- rock-salt MgO with 1 Li in place of Mg and 1 F in place of O in a 16 f.u. cell, lowest-energy arrangement identified, zero stress, space group I4mm: r2SCAN+rVV10 (remark: not checked against measurements) ECN of Li 5.7, largest deviation of Li from its ideal lattice site 0.14 Å, largest deviation of O from its ideal lattice site 0.04 Å, largest deviation of F from its ideal lattice site 0.05 Å
- a-In–Ga–Zn–O with cation ratio In:Ga:Zn = 2:1:3, O atom (bonded to 2 In and 1 Zn at 1.93 to 2.07 Å), undefected host, quenched structure no. 5: LAK on r2SCAN geometries (remark: such values missed their lab check; a learned potential made the glass) ¹⁷O quadrupolar coupling constant C_Q 4.91 MHz
- amorphous gallium zinc oxide with an atomic Ga:Zn ratio of 5:1, Zn atom (neighbours O at 1.89, 2.09 and 2.11 Å; H at 1.67 Å; nearest metal Ga at 2.70 Å; 1.67 Å from the defect) at an O vacancy holding one H (charge -1; as H on metal; the missing O was bonded to 2 Ga and 1 Zn; nearest metals Ga at 1.4 Å, Ga at 1.8 Å, Zn at 2.8 Å, Ga at 3.2 Å and Ga at 3.3 Å): HSE06 ΔSCF on r2SCAN geometries (remark: not checked against measurements; a learned potential made the glass; metals trap two of the electrons; without the cell's charged background, about 0.2 eV higher per unit of positive charge) XPS chemical shift ΔE$_b$ of the Zn 2p level relative to its mean in the defect-free film 0.18 eV
- the reaction AlF3* → AlF2* + F* on Al-terminated Al3Ta(110) precovered with 8.6 C per nm², 1.4 nm² cell: rev-vdW-DF2 (remark: the layer has a lower arrangement that the search missed; the surface itself rearranges; counts from the reactant's rearranged layer; the top may be too high, as its layer is in a higher form than the reactant's; may include a further rebuilding of the surface) Al-F bond length in the transition state (breaking bond) 2.61 Å, magnitude of the TS imaginary frequency with the slab atoms held fixed 84 cm^-1, net adsorbate charge at the transition state from Bader analysis -1.35 e, zero-point vibrational energy correction to the forward reaction barrier -0.04 eV
- rhombohedral lanthanum aluminate, $\mathrm{Pd_{Al}}$ center: r2SCAN with HSE06 band edges highest stable charge state 1 e, minimum stable charge state -3 e
- beta-silicon nitride, ($\mathrm{C_{N}}$ + $\mathrm{Al_{Si}}$) complex, minimum-energy configuration at every charge state: DD-r2SCAN (remark: not checked against measurements) E(0/+) - E$_{VBM}$ 0.78 eV, pressure derivative of the (+1/0) level position above the valence-band maximum -3 meV/GPa, shift per unit pressure of the (+1/0) trap depth measured from the conduction band edge, E$_C$ − E$_T$ 17 meV/GPa
- bare Ag(111), ordered monolayer of the sulfonic acid C18H38O3S (R-SO3H → RSO3* + ½ H2, R = octadecyl), 3.97 molecules per nm², 2 per cell: optB88-vdW on rev-vdW-DF2 geometries (remark: this kind of calculation missed its lab check; such changes were mostly too negative; noisy by about 0.05 eV) WF shift vs. uncoated substrate -1.00 eV
- diamond cubic Si (Fd-3m), Sn on Si's site next to interstitial Cu, charge 0, spin 1/2, about C2v symmetry, nucleus: Si with 4 Si at 2.36 to 2.39 Å and 1 Cu at 2.44 Å, 2.44 Å from the atom with the most spin, mean of 2 alike: HSE06 (remark: probably depends on the cell's size; the isotropic part lacks core polarization) ²⁹Si Fermi contact term -24.2 MHz, b(²⁹Si) (A∥ = a + 2b) 0.39 MHz
- chlorinated α-Al2O3(0001), with 5.1 terminal Cl and 5.1 bridging OH per nm², reaction O-H* + SiH(NMe2)3 → O-SiH(NMe2)2* + HNMe2 (first ligand exchange), 1.37 nm² cell: r2SCAN+rVV10 (remark: this method missed its lab check on barriers; the path ends above the lowest product, and the step's own rise may be far lower) max(E$_j$ − E$_i$) over all states i and later states j of the reaction path, including the desorbed state 3.01 eV
- surface step CH$_3$N(C)CH$_2$C(CH$_3$)O* + O* → CH$_3$N(C)CH$_2$C(CH$_2$)O* + OH* on the (111) face of nickel: harmonic transition-state theory on optB88-vdW//rev-vdW-DF2 (remark: the same calculation in rev-vdW-DF2 missed its lab check on barriers; the barrier may be too low, as DFT didn't follow the whole path) log10 k$_{fwd}$ (s⁻¹ per site, unit coverages) at 200 °C 7.2, log10 k$_{fwd}$ (s⁻¹ per site, unit coverages) at 300 °C 8.3, log10 k$_{fwd}$ (s⁻¹ per site, unit coverages) at 400 °C 9.0, log10 of the backward rate constant in site⁻¹ s⁻¹ at 300 °C and unit coverages 7.0
- Ti$_2$AlN (No. 194), Rh diffusing by the vacancy mechanism, occupying the Al lattice site, associated with a missing Al atom: r2SCAN Q$_{Bader}$(Rh), lowest-energy state -2.27 e, local magnetic moment on Rh in the most stable configuration 0.04 Bohr magnetons, relaxation volume in the lowest-energy state -2.0 Å3, minimum Rh-Ti distance in the ground state 2.77 Å, minimum Rh-Al distance in the ground state 2.81 Å
- a-In–Ga–Zn–O with cation ratio In:Ga:Zn = 3:2:1, O atom (bonded to 1 In, 1 Ga and 2 Zn; 2.67 Å from the defect) at interstitial H (charge -1; as H on metal; nearest metals Ga at 1.6 Å, In at 2.3 Å, Zn at 2.7 Å, In at 2.8 Å and In at 3.3 Å): LAK on r2SCAN geometries (remark: such values missed their lab check; a learned potential made the glass; usually not the lowest form at this charge) ¹⁷O quadrupolar coupling constant C_Q -1.67 MHz
- molybdenum monocarbide (MoC) (No. 187), Ag diffusing by the vacancy mechanism, substitutional on the C site, paired with a C vacancy, chemical potentials limited by the elemental phases or spontaneous vacancy formation, competing compounds neglected: optB86b-vdW on r2SCAN geometries (remark: the same calculation in r2SCAN missed its lab check; an upper bound; diffusion in real samples may be far faster) activation energy for diffusion including vacancy formation in the molybdenum-rich limit 3.74 eV, activation energy for diffusion including vacancy formation in the carbon-rich limit 4.19 eV
- α-cristobalite SiO2(101) with 4.9 single silanols per nm², band of the O-H stretch of hydrogen-bonded OH bonded to Si (one mode per cell) at the reacting site before the step O-HfCl3* + tBuOH → O-HfCl2(OtBu)* + HCl (earlier: HfCl4 binds at O-H and loses Cl as HCl), 1.6 nm² cell: r2SCAN+rVV10 (remark: such values missed their lab check in r2SCAN+rVV10) harmonic wavenumber 3634 cm^-1, vibrational wavenumber in the harmonic approximation with hydrogen exchanged for deuterium 2647 cm^-1
- aminated monoclinic HfO2(001), with 3.8 bridging NH2 and 3.8 bridging OH per nm², then modified (added HCl: 0.9 per nm²), recoil ejection of Cl from the surface, kick along the outward normal to the Cl atom, which has 1 Cl-Hf bond to the surface and lies 0.25 Å below the highest atom, 1.06 nm² cell at 0 K: r2SCAN+rVV10 on r2SCAN geometries (remark: not checked against measurements) neutral Cl removal energy at frozen geometry 5.67 eV
- Si3H8 adsorbed on Ni-terminated δ-Ni2Si(100) (axes b < a < c) precovered with 2.9 PF3 per nm², 1.05 nm² cell: rev-vdW-DF2 (remark: the layer rearranges into a higher form than its reference, and a lower one may exist; an adsorbate has partly split; it may split as it lands) net adsorbate charge (Bader partitioning of the electron density) 0.31 e, work function change upon adsorption, ΔΦ -0.15 eV, highest unscaled harmonic adsorbate frequency ω$_{max}$ 2145 cm^-1
- splitting of Co(CH$_2$CCH$_2$)(CO)$_2$* into co-products Co(CH$_2$CCH$_2$)(CO)* and CO* on the (0001) face of cobalt: rev-vdW-DF2 (remark: this method missed its lab check; the saddle has no imaginary mode on a rigid slab; an earlier saddle may be higher) reaction barrier measured from the adsorbed reactant 0.07 eV
- amorphous indium gallium oxide with an atomic In:Ga ratio of 1:5, In atom (bonded to 5 O; 3.20 Å from the defect) at interstitial H (charge -1; as H on metal; nearest metals In at 1.8 Å, In at 2.0 Å, Ga at 2.8 Å, Ga at 2.8 Å and In at 3.2 Å): r2SCAN (remark: such values missed their lab check, which had only other elements; a learned potential made the glass; usually not the lowest form at this charge; includes a lasting rearrangement of the glass) ¹¹⁵In quadrupole coupling C_Q (eQV_zz/h) -264 MHz, η (EFG) 0.47
- clean Ru(0001), band of the in-plane vibration of H bonded to three Ru (the 3rd highest in wavenumber of 3 such; 2 modes per cell) at the reacting site after the step SiH2Cl* → SiH2* + Cl* (earlier: SiH2Cl2 dissociates at its bond to Cl), lateral cell size 1.0 nm²: r2SCAN+rVV10 (remark: not checked against measurements; two H had left the Si atom beforehand, which the equation doesn't show; the product may have lower forms) IR band intensity per simulation cell (electric field along the surface normal) 0.2 km/mol
- molybdenum disilicide (MoSi$_2$) (No. 139), beryllium impurity atoms dissolved, Δμ$_i$ ≤ 0 and vacancy E$_f$ ≥ 0 as the only bounds on the rich limits, no limits from other compounds: optB86b-vdW on r2SCAN geometries (remark: not checked against measurements; may not be converged with the cell's size; this route is in doubt) equilibrium interstitial diffusion activation energy Q in the Mo-rich limit, measured from its lowest-energy site 4.99 eV, equilibrium interstitial diffusion activation energy Q in the Si-rich limit, measured from its lowest-energy site 4.30 eV
- wurtzite-type Al$_{0.67}$Sc$_{0.33}$N(0001) capacitor with Ru-terminated RuAl(001) electrodes at zero bias, 8 cation planes thick, ordered alloy with zigzag chains of the rarer cation, CsCl-type RuAl strained to fit the film, abrupt single-domain model, polarized from bottom to top, with one N moved from the film's outermost layer into the electrode at the bottom interface, one per 83 Å², neutral cell: PBEsol with a finer k-mesh on r2SCAN+rVV10 geometries (remark: not checked against measurements; the electrode is strained by up to 5.5%) energy to remove that N from the film and insert it into the electrode 1.68 eV
- ordered Mg$_{0.5}$Zn$_{0.5}$Se (No. 115), $\mathrm{Mn_{Mg}}$ center, ordered alloy: HSE06 (remark: less sure for a partly filled d or f shell; a charge may not be stable; the host's gap may be too narrow; this method missed its lab check) E(0/+) - E$_{VBM}$ 0.01 eV, E$_{CBM}$ - E(0/+) 2.94 eV
- tungsten (W) (No. 229), Hf diffusing by the vacancy mechanism, occupying the W lattice site, associated with a missing W atom: PBEsol on r2SCAN geometries (remark: the same calculation in r2SCAN missed its lab check on differences between solutes) diffusion activation energy at the equilibrium vacancy concentration 5.13 eV, E$_a$ for diffusion at constant c$_v$ 1.71 eV
- hexagonal lanthanum oxide (No. 164), ($\mathrm{N_{O}}$ + $\mathrm{N_{O}}$) complex, charge +2, spin 1, on the O site with 6 La at a mean 2.73 Å and the O site with 4 La at a mean 2.39 Å, about Cs symmetry, nucleus: La with 6 O at 2.31 to 2.86 Å and 1 N at 2.70 Å, 2.7 Å from the atom with the most spin, mean of 2 alike: PBEsol on HSE06 geometries (remark: the isotropic part lacks core polarization) ¹³⁹La isotropic hyperfine coupling constant 34.4 MHz, anisotropic ¹³⁹La hyperfine coupling constant b (A∥ = a + 2b) 7.55 MHz
- saddle point for H migration into the Pd(111) surface, H overlayer of areal density 10.1 nm⁻² (6 atoms per cell), most weakly held atom between its optimal sites on the surface and no more than 2.15 Å beneath it, remainder left adsorbed: rev-vdW-DF2 maximum host displacement Δr$_{max}$ due to all H atoms in the cell 0.12 Å, substrate deformation energy per supercell caused by all its H atoms 0.15 eV
- diamond-cubic germanium (No. 227), $\mathrm{Mn_{i}}$ center, at the measured lattice, charge +1, spin 2, about C3v symmetry, nucleus: Ge with 4 Ge at 2.45 Å, 4.91 Å from the atom with the most spin: HSE06 (remark: the isotropic part lacks core polarization) smallest-magnitude principal value of the ⁷³Ge hyperfine tensor 3.61 MHz, ⁷³Ge principal hyperfine coupling constant of intermediate magnitude 3.94 MHz, largest-magnitude principal value of the ⁷³Ge hyperfine tensor 3.94 MHz
- reaction Ni(tmeda)* → Ni(CH3N(CH3)CH2CHN(CH3)CH3)* + H* on Al-terminated NiAl(100), tmeda: tetramethylethylenediamine: RPBE//rev-vdW-DF2 (remark: this method puts whole depositions too far uphill) reaction energy relative to isolated adsorbed species, without coadsorbate interactions -0.30 eV
- bare C54-TiSi2(001), surface Ti atom (bonded to 7 Si, and to Cl of the adsorbate; 0.1 Å above the adsorbate-free surface's top heavy atom) beside reacted AlMeCl2 (inserted into a surface bond), coverage 0.64 per nm²: RPBE ΔSCF on r2SCAN+rVV10 geometries (remark: its lab check passed, but had no case like this; the thin slab distorts; the surface is metastable, as it has a lower form; its calibration, in a metal, may not carry over; other products may be lower) Ti 2p3/2 core-level binding energy (CLBE, Fermi-level reference, aligned to one measured peak) 454.01 eV
- cubic Y2O3, Mn dopant on an Y site, at the Y site with 6 O neighbors (average distance 2.28 Å), spin moment 4 μB in the 0 charge state and 5 μB in the -1 charge state: HSE06 (remark: the carrier changes its orbital on the way; the host also self-traps holes; from an extrapolated curve; such barriers missed their lab check, and real ones can be far lower) classical barrier for hole capture at charge state -1 (configuration-coordinate diagram) 0.14 eV
- bilayer α-In$_2$Se$_3$-type Ga$_2$S$_3$ with both fourfold sides at the interface, sliding from AcBbA BcCaB to AcBbA CaAbC stacking, atomic planes listed from the bottom, A/B/C for anions and a/b/c for cations: optB86b-vdW (remark: not checked against measurements; this method probably binds layers somewhat too strongly) interlayer binding energy E$_b$ 19.33 meV Å⁻²
- gas-phase oxidative addition Ir(EtCp)(CO) + CH4 → IrH(EtCp)(CH3)(CO): transition-state theory with Eckart tunneling on PW6B95-D3(BJ)//ωB97X-D3(BJ) (remark: the same calculation in ωB97M-V missed its lab check on rates; needs a change of spin, so may be far slower; may be far slower at low pressure; a path in another spin may be far faster; strong spin-orbit coupling is left out) log₁₀ k$_∞$ at 100 °C (triplet PES, k$_∞$ in cm³ molec⁻¹ s⁻¹) -33.2, log₁₀ k$_∞$ at 200 °C (triplet PES, k$_∞$ in cm³ molec⁻¹ s⁻¹) -28.9, log₁₀ k$_∞$ at 300 °C (triplet PES, k$_∞$ in cm³ molec⁻¹ s⁻¹) -25.9, log₁₀ k$_∞$ at 400 °C (triplet PES, k$_∞$ in cm³ molec⁻¹ s⁻¹) -23.8
- Mo(EtBz)2/H$_2$O thermal ALD process for Mo on Mo(111), doses: 10 Pa for 2 s then 100 Pa for 10 s, with 5 s purges, PhEt: ethylbenzene: a mean-field microkinetic model on optB88-vdW//rev-vdW-DF2 (worse than guessing on published processes) (remark: this model missed its lab check; the precursor already loosens a ligand as it lands; the model has no sink for the precursor's carbon, so any that stays limits growth; no sign that the precursor is stable; saturation is unsure, as dense layers rebuild the surface; near this end, growth that counts as self-limited may still rise with the dose) T$_{max}$ of the ALD window (temperature scan from 50 to 400 °C) 400 °C